Calculated properties

Q: What does scalar-relativistic PBE0 give for an isolated neutral Cs–Re atom pair (lowest-energy spin-unrestricted solution found) (remark: unlike r2SCAN's)?
A: The net number of unpaired spins (1.8 Å apart) is 2 and the net number of unpaired spins (2 Å apart) is 2.

Task: estimate the scalar-relativistic LDA result for an isolated neutral Zr–Te atom pair (lowest-energy spin-unrestricted solution found) (remark: unlike r2SCAN's).
Answer: net number of unpaired spins (1.2 Å apart) 0.00, net number of unpaired spins (1.6 Å apart) 2, net number of unpaired spins (1.8 Å apart) 0.00, net number of unpaired spins (2 Å apart) 0.00, net number of unpaired spins (2.2 Å apart) 0.00 and net number of unpaired spins (2.4 Å apart) 0.00